r2SCAN+rVV10 run on amorphous HfO₂ (6.7 F nm⁻²), etch step *HfF5 + *O + HF(g) + H2O(g) → *HfF5-F + *O-H + H2O(g) (HF splitting its H-F bond over HfF5 and O, with H2O as the proton's relay), at a site where one Hf atom starts bonded to F at 1.89, F at 2.06, F at 2.09, F at 2.15, F at 2.16, O at 1.96 Å, 1.19 nm² cell (remark: one patch of a glass that a learned potential made; one site of one small amorphous model; the surface is metastable, as it has a lower form) finished: length of the Hf–F bond formed in the reaction, in the product geometry = 1.93 Å, length of the O–H bond formed in the reaction, in the product geometry = 0.97 Å